compound, symmetry, theory, remark, a-axis ρ₀λ figure of merit in the constant-mean-free-path approximation [×10⁻¹⁶ Ω m²], "resistivity–mean free path product for transport along b, constant-λ approximation [×10⁻¹⁶ Ω m²]", ρ₀λ product along c (constant mean free path approximation) [×10⁻¹⁶ Ω m²], "directionally averaged resistivity–mean free path product, constant-λ approximation [×10⁻¹⁶ Ω m²]"
LiRh3, Imm2, r2SCAN meta-GGA, not checked against measurements, 4.68, 9.90, 6.85, 6.51